First-principles data

HSE06-D3(BJ)//r2SCAN+rVV10 run on OH-terminated amorphous HfO2 (6.7 OH nm⁻²), tetrakis(dimethylamido)hafnium adsorbed on a full inhibitor layer of pivalic acid (bound by tBuCOOH + OH* → C5H9O2* + H2O; 3.3 per nm²), less one molecule per cell,, 1.19 nm² cell (remark: not checked against measurements; one patch of a glass that a learned potential made) finished: molecular E_ads, negative for exothermic adsorption = -1.14 eV
DD-PBE0 run on doubly H-occupied O vacancy in amorphous indium gallium oxide (In/Ga = 2/1), Fermi level at the conduction band minimum, against ½O2 and ½H2 (remark: a learned potential made the glass; not checked against measurements) finished: standard deviation of the defect formation energy across sites (q = +2) = 0.41 eV, standard deviation of the defect formation energy across sites (q = 0) = 0.16 eV
HSE06 (partly with r2SCAN force constants) + T-matrix and Boltzmann transport run on elemental silicon, substitutional Te (Te(Si)), charge +1, 1 unpaired electron, no free-carrier scattering, 1e20 defects/cm³ (remark: the same calculation in r2SCAN missed its lab check on dopants that give free carriers; leaves out scattering by the defect's spin or reorientation; from a small supercell, whose images affect the defect strongly) finished: average phonon-defect scattering rate at 1 THz due to the mass difference only = 0.39 ns⁻¹, average phonon-defect scattering rate at 1.5 THz due to the mass difference only = 2.8 ns⁻¹, average phonon-defect scattering rate at 2 THz due to the mass difference only = 16 ns⁻¹, average phonon-defect scattering rate at 3 THz due to the mass difference only = 330 ns⁻¹, average phonon-defect scattering rate at 4 THz due to the mass difference only = 87 ns⁻¹, average phonon-defect scattering rate at 6 THz due to the mass difference only = 63 ns⁻¹
r2SCAN with half a core hole run on a-In–Ga–Zn–O with cation ratio In:Ga:Zn = 4:1:1, O atom (neighbours Ga at 1.86 Å (which has 4 O), In at 2.05 Å (5 O), In at 2.10 Å (5 O)), defect-free, quenched sample 3, 1 eV broadening, energy scale calibrated to ZnO's measured peak (remark: not checked against measurements; a learned potential made the glass) finished: O K-edge absorption cross section at the 1st of 3 peaks = 1.04 Mb, O K-edge XAS peak cross-section (peak 2 of 3) = 0.81 Mb, O K-edge XAS peak height (absolute cross section, 3rd of 3 peaks) = 0.73 Mb
r2SCAN+rVV10 run on calcium-doped tetragonal Hf0.5Zr0.5O2 (space group P42/nmc) with Ca on 3.12% of its cation sites and compensating vacancies on 1.56% of its O sites, clamped to the polar phase's (001) plane at -2% biaxial strain, in its own lowest orientation, one quasi-random Zr16Hf15CaO63 cell (remark: not checked against measurements) finished: orientationally averaged ε_∞ = 4.88
DFT-LDA run on Ba-doped polar orthorhombic ZrO2 (Pca2₁) with Ba on 9.38% of cation sites and charge-compensating vacancies on 4.69% of O sites, stress-free, one quasi-random Zr29Ba3O61 cell (remark: not checked against measurements; the polar phase is strongly distorted) finished: cell parameter a = 5.220 Å, b-axis lattice parameter = 5.076 Å, unit-cell edge c = 5.130 Å
r2SCAN+rVV10 run on free-standing monolayer 1H-WSe2 with a vacancy of one W and three of its Se neighbours (cut from the upper face), in a periodic sheet of 77 atoms finished: highest filled level relative to the vacuum (upper face) = -5.17 eV, lowest empty level relative to the vacuum (upper face) = -4.31 eV
rev-vdW-DF2 run on SiI2(CH3)2 adsorbed on Mo(110) (remark: some starts fell apart, so it may be short-lived) finished: zero-point energy change on adsorption (ΔZPE) = -0.02 eV, net QTAIM charge on the adsorbate = -0.15 e, adsorbate-induced work function change, one adsorbate per 1.12 nm² = -1.37 eV, wavenumber of the stiffest harmonic adsorbate mode = 3035 cm^-1
r2SCAN meta-GGA run on amorphous In-Ga-Zn oxide (In:Ga:Zn = 1:4:1), O atom (neighbours Ga at 1.82 Å (which has 5 O), Ga at 2.05 Å (4 O), In at 2.21 Å (4 O); 2.05 Å from the defect) at an O vacancy holding one H (charge -1; as H on metal; the missing O was bonded to 3 Ga; nearest metals Ga at 1.8 Å, Ga at 2.0 Å, Ga at 2.3 Å, In at 2.8 Å and Ga at 2.9 Å) (remark: not checked against measurements; a learned potential made the glass; metals trap two of the electrons, and in HSE06 such forms are almost never as stable as charge +1; includes a lasting rearrangement of the glass; without the cell's charged background, about 0.2 eV higher per unit of positive charge; with the core hole its sign may differ) finished: initial-state O 1s core-level shift (CLS) from the mean O binding energy in the defect-free film = 0.24 eV, O 1s BE shift (initial state only, same atom, defective minus pristine) = 0.73 eV
HSE06 + transition-state theory with r2SCAN prefactors run on an interstitial H2 molecule in amorphous In-Ga oxide (In:Ga = 1:5), mean over sites beside voids (remark: a learned potential made the glass; not checked against measurements) finished: log10 k, k in s⁻¹, for the lowest-barrier conversion H2 → one H on metal + one hydroxyl, charge state 0, 100 °C = 1.7, log10 k, k in s⁻¹, for the lowest-barrier conversion H2 → one H on metal + one hydroxyl, charge state 0, 250 °C = 4.7, log10 k, k in s⁻¹, for the lowest-barrier conversion H2 → one H on metal + one hydroxyl, charge state 0, 400 °C = 6.4
r2SCAN+rVV10 run on metal-ferroelectric-metal stack of (001)-oriented Pca2_1 Hf0.5Zr0.5O2 and Co-terminated CoSi2(001) at zero bias, 8 cation planes thick, ordered alloy, fluorite-type CoSi2 strained to fit the film, abrupt single-domain model, polarization counted from cubic fluorite, polarized from bottom to top, with one O moved from the film's outermost layer into the electrode at the bottom interface, one per 53 Å², neutral cell (remark: not checked against measurements; the electrode is strained by up to 5.1%) finished: excess Bader electron count due to the defect, summed over the bottom electrode's own atoms = -0.96, Bader electron transfer ΔN (defect → top-electrode atoms) = 0.25, Bader charge of the moved O = -1.54 e, depth of the moved O past the electrode's first metal plane = 1.12 Å
PBE0-D3(BJ)//ωB97X-D3(BJ) run on gas-phase Cl⁺ formation via e⁻ + BiCl → Bi + Cl⁺ + 2e⁻ (remark: not checked against measurements) finished: thermochemical reaction threshold ΔE(0 K) = 16.11 eV
HSE06 hybrid DFT run on Cu2O (Pn-3m), interstitial Fe (remark: the guest may have taken a host atom's site) finished: nearest-neighbor Fe-O distance (charge state +2) = 1.84 Å
HSE06 on r2SCAN geometries run on amorphous GaZnO_x (Ga/Zn = 5/1), O atom (bonded to 2 Ga and 1 Zn; to 3 Ga and 1 Zn without the defect; 1.90 Å from the defect) at an O vacancy (charge 0; the missing O was bonded to 3 Ga; nearest metals Ga at 1.5 Å, Ga at 1.6 Å, Ga at 2.2 Å, Ga at 3.4 Å and Ga at 3.7 Å) (remark: such values missed their lab check; a learned potential made the glass) finished: electric quadrupole coupling constant C_Q of the O-17 nucleus = 5.40 MHz
DFT (PBEsol) run on copper (Fm-3m), ledge along [1-10] on the (110)-oriented surface, unreconstructed, one layer high, from the vicinal (3 3 -1) surface with terraces 5.3 Å wide, for the Cu atom with 11 neighbours within 3.03 Å finished: displacement Δz from the ideal bulk site along the outward normal of the vicinal surface = 0.02 Å, mean signed deviation of bond lengths from their bulk values = -0.3 %, centroid of the occupied d-projected DOS with respect to E_F = -2.82 eV
ωB97X-D3(BJ) run on gaseous TeOF2⁺, doublet, cation of: difluorooxotellurium finished: distance between Te and O = 1.892 Å, r(Te-F) (center to ligand) = 1.819 Å, F–Te–F interatomic angle = 93 degrees, F–Te–O angle = 97 degrees
r2SCAN meta-GGA run on non-crystalline InGaZnO4, Zn atom (bonded to 4 O; 3.35 Å from the defect) at interstitial H (charge -1; as H on metal; nearest metals Zn at 1.7 Å, In at 2.1 Å, Zn at 2.9 Å, Ga at 3.0 Å and In at 3.2 Å) (remark: not checked against measurements; a learned potential made the glass; usually not the lowest form at this charge; includes a lasting rearrangement of the glass; without the cell's charged background, about 0.2 eV higher per unit of positive charge; with the core hole its sign may differ) finished: initial-state Zn 1s core-level shift (CLS) from the mean Zn binding energy in the defect-free film = 0.14 eV, Zn 1s BE shift (initial state only, same atom, defective minus pristine) = 0.06 eV
ωB97M-V without VV10//ωB97X-D3(BJ) run on gaseous tBuI, name: tert-butyl iodide finished: dipole moment = 2.22 D
transition-state theory on r2SCAN+rVV10 run on TiN(111) + 1 ML O (next-layer N sites) + 1/3 ML H (on O), WF6 adsorbed, 0.93 nm² cell, gas at 10 Pa (remark: not checked against measurements; crowded by its periodic images; the adsorbed molecule is an ion) finished: log10(equilibrium coverage) of the molecularly adsorbed species at 250 °C, as a fraction of sites and with reactions neglected = -2.7
r2SCAN+rVV10//rev-vdW-DF2 run on Cu–Cl bond cleavage in adsorbed CuCl, leaving Cu* and Cl*, on θ-CuAl2(001) with Al termination (remark: this method puts whole depositions too far uphill; the surface itself rearranges) finished: reaction energy at infinite separation of the adsorbed species = -0.06 eV
transition-state theory on HSE06-D3(BJ)//r2SCAN+rVV10 run on clean (2×2)-reconstructed GaAs(111)B surface, reaction In(CH3)3(g) → In(CH3)2* + CH3* (dissociative adsorption) at two atoms of one trimer (bare As and bare As), 1.66 nm² cell (remark: r2SCAN+rVV10 missed its lab check on barriers) finished: lg(r/s⁻¹) per free surface site, gas → TS, 1 Torr, 400 °C = -3.9, lg(r/s⁻¹) per free surface site, gas → TS, 1 Torr, 550 °C = -3.1, lg(r/s⁻¹) per free surface site, gas → TS, 1 Torr, 700 °C = -2.4, common logarithm of the rate constant in s⁻¹ for the adsorbed reactant to cross the barrier at 400 °C = 2.8, common logarithm of the rate constant in s⁻¹ for the adsorbed reactant to cross the barrier at 550 °C = 4.5, common logarithm of the rate constant in s⁻¹ for the adsorbed reactant to cross the barrier at 700 °C = 5.7
r2SCAN meta-GGA run on a-In–Ga–Zn–O with cation ratio In:Ga:Zn = 2:2:1, Ga atom (bonded to 4 O; 3.66 Å from the defect) at interstitial H (charge -1; as H on metal; nearest metals Zn at 1.7 Å, Ga at 1.7 Å, Ga at 3.1 Å, Ga at 3.4 Å and Zn at 3.5 Å) (remark: such values missed their lab check; a learned potential made the glass; usually not the lowest form at this charge) finished: ⁷¹Ga quadrupole coupling constant (C_Q) = 16.0 MHz, η (EFG) = 0.58
HSE06 + Boltzmann transport with a constant mean free path run on lithium strontium antimonide Li4Sr3Sb4 (Immm), r2SCAN structure, axes a < b < c (remark: not checked against measurements; without dispersion, so weakly bound layers or chains may lie too far apart; its Fermi surface is small, so slight doping could change this greatly) finished: transverse Lorentz-force magnetoresistance Δρ/ρ (mean over three axes, B × MFP = 100 T nm) = 3.4 %, transverse Lorentz-force magnetoresistance Δρ/ρ (mean over three axes, B × MFP = 1000 T nm) = 180 %, three-axis-averaged longitudinal orbital magnetoresistance at Bλ = 100 T·nm = 0.42 %, three-axis-averaged longitudinal orbital magnetoresistance at Bλ = 1000 T·nm = 2.5 %
r2SCAN meta-GGA run on a-In–Ga–Zn–O with cation ratio In:Ga:Zn = 4:2:3, O atom (bonded to 1 In and 2 Ga; 2.76 Å from the defect) at interstitial H (charge -1; as a hydroxyl; nearest metals Ga at 2.2 Å, Zn at 2.2 Å, Ga at 2.5 Å, Zn at 2.6 Å and In at 3.1 Å) (remark: not checked against measurements; a learned potential made the glass; metals trap two of the electrons, and in HSE06 such forms are almost never as stable as charge +1; includes a lasting rearrangement of the glass; without the cell's charged background, about 0.2 eV higher per unit of positive charge; with the core hole its sign may differ) finished: initial-state O 1s core-level shift (CLS) from the mean O binding energy in the defect-free film = 0.40 eV, O 1s BE shift (initial state only, same atom, defective minus pristine) = 0.12 eV